We ran PBEsol+DMFT on Co3Ag(11-20) (P-6m2) (thickness t = 3.9 Å) and found that its maximum long-time d-shell magnetic moment in the paramagnetic phase is 1.500 Bohr magnetons, its max. d-shell μ_inst is 1.833 Bohr magnetons and its quasi-particle mass in units of the bare band mass is 4.670.